1. Na3PtO4 (P2/c): HSE calculated band-gap energy 1.2 eV